First-principles data

- zinc-blende silicon carbide, Pᵢ defect, charge +1: GGA-PBEsol (remark: from a small supercell, whose images affect the defect strongly) separation between phosphorus and its 4th closest neighboring silicon atom 2.30 angstrom, bond-stretching force constant k between P and its 4th closest Si atom 6.3 eV/Å²
- a shorted capacitor of polar (Pca21) Hf0.5Zr0.5O2 (001) between Ti-ended TiN(111) electrodes, 8 cation planes thick, ordered alloy, rock-salt TiN strained to fit the film, abrupt single-domain model, polarization counted from cubic fluorite, with Mo in place of the metal of the electrode's first plane at its top interface, polarized toward the top interface: r2SCAN+rVV10 (remark: not checked against measurements) out-of-plane electric field in the film (negative when opposite to the polarization) 5.5 MV/cm
- Al(N(CH3)2)Cl2 adsorbed on Al/Cu-terminated η2-CuAl(001) (axes b < c < a): r2SCAN+rVV10//rev-vdW-DF2 (remark: the same calculation in rev-vdW-DF2 missed its lab check) binding energy to the surface (negative if bound) -2.87 eV, formation energy relative to Al(s), CH₄(g), NH₃(g), HCl(g) and H₂(g) -3.25 eV
- TaSi₂(10-12) slab with one Rh atom substituted at the Ta site 4.2 Å below its Si-terminated surface: BEEF-vdW on rescaled rev-vdW-DF2 geometries (remark: the same calculation in rev-vdW-DF2 missed its lab check on pure metals) E_sub (Rh replacing Ta, solid Rh and Ta as references) 0.91 eV
- *CF₃CHO → *CF₃CO + *H on Ir(111) predosed with iodine to 2.9 atoms nm⁻², 1.03 nm² cell: harmonic transition-state theory on optB88-vdW//rev-vdW-DF2 (remark: the same calculation in rev-vdW-DF2 missed its lab check on clean surfaces' barriers; only an estimate, as no saddle converged) lg(k_fwd/s⁻¹) at 200 °C 11.9, lg(k_fwd/s⁻¹) at 300 °C 12.1, lg(k_fwd/s⁻¹) at 400 °C 12.2, log10 of the backward rate constant in site⁻¹ s⁻¹ at 300 °C and unit coverages 7.2
- protonolysis reaction HfF₃I(g) + HI(g) → HfF₂I₂(g) + HF(g): transition-state theory with Eckart tunneling on r2SCAN-D4//ωB97X-D3(BJ) (remark: the same calculation in ωB97M-V missed its lab check on rates) log₁₀ of the second-order rate constant (cm³ molecule⁻¹ s⁻¹) in the infinite-pressure limit at 100 °C -16.7, log₁₀ of the second-order rate constant (cm³ molecule⁻¹ s⁻¹) in the infinite-pressure limit at 200 °C -15.9, log₁₀ of the second-order rate constant (cm³ molecule⁻¹ s⁻¹) in the infinite-pressure limit at 300 °C -15.4, log₁₀ of the second-order rate constant (cm³ molecule⁻¹ s⁻¹) in the infinite-pressure limit at 400 °C -15.1
- originally bare monoclinic HfO₂(-111) to which HBr has been added at 0.8 per nm², recoil ejection of Br from the surface, kick along the outward normal to the Br atom, which has 3 Br-Hf bonds to the surface and is outermost, 1.31 nm² cell at 0 K, one trajectory after a recoil of 5.594 eV: r2SCAN molecular dynamics bromine height increase Δh at 14.8 fs 0.53 angstrom, bromine height increase Δh at 29.8 fs 1.04 angstrom, bromine height increase Δh at 44.8 fs 1.50 angstrom, bromine height increase Δh at 62.8 fs 2.02 angstrom, bromine height increase Δh at 80.8 fs 2.51 angstrom
- CH₂CH₂OH on Ru(0001) with 2.0 preadsorbed CH₂CHCHCH₂ per nm², 1.02 nm² cell: optB88-vdW//rev-vdW-DF2 (remark: the same calculation in rev-vdW-DF2 missed its lab check on clean surfaces) formation energy (gas-phase references: CH₄, H₂O, H₂) 1.42 eV, change in adsorbate binding energy from the clean surface (positive = weakened, negative = strengthened) 0.20 eV
- gaseous Mn(MeCp)(CO)3, name: tricarbonyl(methylcyclopentadienyl)manganese: binary-encounter-Bethe (BEB) theory on G0W0 levels//ωB97X-D3(BJ) (remark: not checked against measurements) ⟨σ_ion v⟩ for Maxwellian electrons at kT_e = 2 eV 8.6e-16 m³/s, ⟨σ_ion v⟩ for Maxwellian electrons at kT_e = 3 eV 5.6e-15 m³/s, ⟨σ_ion v⟩ for Maxwellian electrons at kT_e = 5 eV 3.3e-14 m³/s, ⟨σ_ion v⟩ for Maxwellian electrons at kT_e = 10 eV 1.7e-13 m³/s
- ordered Hf₀.₅Zr₀.₅O₂ [Pc, No. 7], Mg_Hf-Ti_Hf associate, polar orthorhombic phase, Hf and Zr in alternate (001) planes, charge -1, spin 1/2, about C1 symmetry, nucleus: O with 2 Hf at 2.02 to 2.21 Å and 1 Zr at 2.16 Å, 2.64 Å from the atom with the most spin: PBEsol on HSE06 geometries (remark: this charge is never the stable one) ¹⁷O isotropic hyperfine coupling constant -8.01 MHz, uniaxial hyperfine constant b of the oxygen-17 nucleus (A∥ = a + 2b) -15.8 MHz, quadrupolar coupling constant χ of oxygen-17 1.64 MHz, Voronoi atomic spin population ρ 0.100 electrons
- amorphous oxide of In and Zn in the atomic ratio 1:3, Zn atom (bonded to 4 O and 1 H; to 4 O without the defect; 1.89 Å from the defect) at an O vacancy holding two H (charge 0; as two H on metals; the missing O was bonded to 4 Zn; nearest metals Zn at 1.7 Å, Zn at 2.0 Å, Zn at 2.5 Å, Zn at 3.1 Å and Zn at 3.4 Å): r²SCAN (remark: not checked against measurements; a learned potential made the glass; includes a lasting rearrangement of the glass; with the core hole its sign may differ) initial-state Zn 1s binding energy relative to the average for zinc in the defect-free film -0.31 eV, initial-state ΔBE(Zn 1s) vs. the same atom without the defect -0.16 eV
- Zr substituted on the Co sublattice at the Si-terminated CoSi₂(111) ‖ Ta-terminated WC-type TaN(0001) coincidence interface, one solute atom per 0.86 nm², matched at 7:12 surface cells, rotated by 10.9°, TaN strained by -2.2% and -2.2%: r²SCAN (remark: this method missed its lab check; an idealized interface, with no sites tried inside the TaN; the conductor would break within itself first) ΔW_sep per solute atom (Rice-Wang), solute on the TaN fracture surface, negative for embrittlement 0.71 eV, change in work of separation per unit area, solute on the TaN fracture surface 0.13 J/m2
- hydroxylated wurtzite ZnO(0001), with 5.6 bridging OH per nm², recoil ejection of Zn from the surface, kick along the outward normal to the Zn atom, which has 4 Zn-O bonds to the surface and lies 2.37 Å below the highest atom, 1.08 nm² cell at 0 K, one trajectory after a recoil of 12.24 eV, the departing fragment being the kicked atoms with any ligands that hung on them, less any that have broken away: r2SCAN molecular dynamics height gained by the departing fragment at t = 8.8 fs 0.52 angstrom, height gained by the departing fragment at t = 17.8 fs 1.01 angstrom, height gained by the departing fragment at t = 28.23 fs 1.50 angstrom, height gained by the departing fragment at t = 41.73 fs 2.04 angstrom, height gained by the departing fragment at t = 56.73 fs 2.55 angstrom, height gained by the departing fragment at t = 73.23 fs 3.04 angstrom
- cubic diamond (carbon), vacancy-mediated Bi diffusion on the C sublattice, path: the lowest for long-range travel, charge -1: GGA-PBEsol (remark: depends on the cell's size) diffusion barrier 10.04 eV
- the reaction Ta(CH3C(CH2)(CH3)N)(N(CH3)2)3* → Ta(N(CH3)2)3* + CH3C(CH2)(CH3)N* on N-terminated ε-TaN(10-11): harmonic transition-state theory on RPBE//rev-vdW-DF2 lg(k_fwd/s⁻¹) at 200 °C -6.5, lg(k_fwd/s⁻¹) at 300 °C -3.1, lg(k_fwd/s⁻¹) at 400 °C -0.7, log10 of the backward rate constant in site⁻¹ s⁻¹ at 300 °C and unit coverages -13.6
- low-density amorphous InGaZnO₄ (5.24 g/cm³), Zn atom (bonded to 4 O; 3.27 Å from the defect) at an O vacancy holding one H (charge -1; as H on metal; the missing O was bonded to 1 In, 1 Ga and 1 Zn; nearest metals Ga at 1.5 Å, Zn at 1.7 Å, In at 2.3 Å, Zn at 3.0 Å and Zn at 3.3 Å): r²SCAN (remark: not checked against measurements; a learned potential made the glass; it may ionize in a larger cell; metals trap two of the electrons, and in HSE06 such forms are almost never as stable as charge +1; without the cell's charged background, about 0.2 eV higher per unit of positive charge; with the core hole its sign may differ) initial-state Zn 1s binding energy relative to the average for zinc in the defect-free film -0.18 eV, initial-state ΔBE(Zn 1s) vs. the same atom without the defect -0.03 eV
- TiAlN2 [I41/amd], Cl trapped at a vacancy of N: r²SCAN (remark: not checked against measurements; the small cell strains the interstitial, raising its energy) log10 of the vacancy-to-host-atom ratio at which half of the chlorine is trapped at 100 °C -86.6, log10 of the vacancy-to-host-atom ratio at which half of the chlorine is trapped at 400 °C -47.9, log10 of the vacancy-to-host-atom ratio at which half of the chlorine is trapped at 800 °C -29.9
- zinc-blende gallium antimonide, Ruᵢ defect, in the growth that favours it most, with chemical potentials relative to the elements of -0.71 eV for Ru: r2SCAN+rVV10 with HSE06 band edges (remark: an unsure finite-size correction; a lower state may be missing; the guest may have taken a host atom's site; not checked against measurements) formation energy (charge +2, Fermi level at VBM) 2.89 eV
- layered hexagonal (held flat) Al0.75Sc0.25N with Hf on 6.25% of the cation sites and compensating vacancies on 2.08% of the cation sites, clamped to the wurtzite phase's (0001) plane at 0% biaxial strain, one quasi-random Al32Sc12Hf3N48 cell: LDA (remark: not checked against measurements) a-axis lattice constant 3.258 angstrom, lattice constant c 4.420 angstrom
- a parallel bilayer of WSi2N4 in AbBcBbA BcCaCcB stacking, at +2% biaxial strain, sites lettered from the bottom, anions in capitals: HSE06-D3(BJ) on r2SCAN+rVV10 geometries (remark: not checked against measurements) electrostatic potential step Δφ across the slab (vacuum above minus below) 160.0 mV
- the gas-phase silylation RuCl4 + SiH2Cl2 → Ru(SiHCl2)Cl3 + HCl: CCSD(T)//ωB97X-D3(BJ) (remark: not checked against measurements; a ground state's spin is unsure) 298 K reaction enthalpy -56.1 kJ/mol
- M-phase (P21/c) ZrO₂ (111) film with 6 layers of metal ions and vacuum on both sides, bare, doped with 1 Sr for Zr and 1 O vacancy per 49 Å² cell, dopants in the middle layers: r2SCAN+rVV10 (remark: not checked against measurements) ΔE_sol (host + rock-salt SrO → doped host + monoclinic ZrO₂) 1.377 eV per Sr, vacuum-level step change abs(ΔE_vac(doped) − ΔE_vac(undoped)) 0.31 eV
- S on Si's site with added H near the interface of SiO2 on Si0.75Ge0.25(001) strained to Si, 3.9 Å into the Si0.75Ge0.25 from interface 1: HSE (remark: one site in one model; this method missed its lab check) E(+1/0) − EV, with EV of Si₀.₇₅Ge₀.₂₅ 0.78 eV
- Al(CH₃)₃F* → Al(CH₃)₂F* + CH₃* on D0₂₃ ZrAl₃(110) (Al-terminated): RPBE//rev-vdW-DF2 (remark: no saddle was found on the path) ΔE_max of the proposed path vs. adsorbed reactant 0.25 eV